r2SCAN+rVV10//rev-vdW-DF2 gives the formation of RuH<sub>2</sub>(PF<sub>3</sub>)* and PF<sub>3</sub>* from RuH<sub>2</sub>(PF<sub>3</sub>)<sub>2</sub>* on the Al-terminated (100) face of RuAl precoated with aluminum at 7.4 at./nm² (1.07 nm² surface supercell) (remark: this method puts whole depositions too far uphill) a ΔE<sub>rxn</sub> (species adsorbed separately) of 0.25 eV.
r2SCAN on HSE06 geometries predicts that interstitial tungsten (W<sub>i</sub>) in 4H-SiC (4H polytype, charge +1, spin 1/2, about C3v symmetry, nucleus: Si with 4 C at 1.86 to 1.89 Å, 4.93 Å from the atom with the most spin, mean of 3 alike) (remark: the isotropic part lacks core polarization) has a ²⁹Si isotropic hf coupling (A<sub>xx</sub> + A<sub>yy</sub> + A<sub>zz</sub>)/3 of -6.93 MHz and an A<sub>dip</sub>(²⁹Si) (A∥ = A<sub>iso</sub> + 2A_dip) of -0.40 MHz.
rev-vdW-DF2 predicts that the reaction Al(CH3)* → Al* + CH3* on Al/Ni-terminated NiAl(110) precovered with 12.8 Al per nm² (0.94 nm² surface supercell) (remark: this method missed its lab check on clean surfaces' barriers; the surface itself rearranges) has a reverse activation barrier from the separately adsorbed products of 0.33 eV.
r²SCAN gives an indium–oxygen defect pair (In<sub>Si</sub>–O<sub>i</sub>) in diamond cubic Si (space group Fd-3m) (charge 0, Cs symmetry, local vibrational mode: the highest of 2, an asymmetric Si-O-Si stretch) a fractional contribution of the defect's oxygen atom to the kinetic energy of the mode of 0.79, a fraction of the mode's kinetic energy on a Si atom 1.62 Å from the defect's O atom of 0.12, a fraction of the mode's kinetic energy on a Si atom 1.63 Å from the defect's O atom of 0.09 and a tilt of the defect O atom's oscillation direction away from ⟨111⟩ of 6 °.